Simulation summary

| formula | symmetry | theory | result |
|---|---|---|---|
| InHf2N | P6_3/mmc | LDA | density 12.62 g/cm³; energy above competing phases -42 meV/atom; states at Fermi level 0.35 per eV per atom |
| ZnCu8Sr7O16 | Cm | HSE06 | density 5.72 g/cm³; energy above competing phases 78 meV/atom |
| PbCu3S4 | P3m1 | r2SCAN | density 5.58 g/cm³; energy above competing phases 35 meV/atom; cohesive energy 3.64 eV/atom; states at Fermi level 0.22 per eV per atom |
| NiEr2BaO5 | Immm | r2SCAN+U | density 8.43 g/cm³; energy above competing phases 12 meV/atom |